Simulation summary

compound	space group	system	theory	remark	substitution energy E_sub [eV]
SiGe₃	P4̄m2	P_Si, 1 in 8	MACE-MPA-0 (machine-learned potential)	-	-0.06
Hf2TiC3	I4/mmm	B substituting for C (next to 5 Hf and 1 Ti), 1 in 15	rev-vdW-DF2	doubtful: it includes the strain energy of another functional's geometry	1.42
TiNbRu₂	P4/mmm	Au_Ru, 1 in 16	MACE-MPA-0 (machine-learned potential)	doubtful	1.48
PdNiSi2	Pmn21	Ag substituting for Pd, 1 in 8	PBEsol	-	2.16
InAlN₂	P3m1	Si_Al (site 2 of 2), 1 in 8	PBEsol	-	1.50
CoPtNiAl₃	C2/m	Ir_Pt, 1 in 4	r²SCAN	doubtful: it includes the strain energy of another functional's geometry	-0.19
hafnium ditelluride	-	Bi_Te in a sheet, 1 in 24	r²SCAN	doubtful: it includes the strain energy of another functional's geometry	1.92
TiMoSe₄	P6̄m2	In_Mo, 1 in 4	PBE+D3(BJ)	-	3.93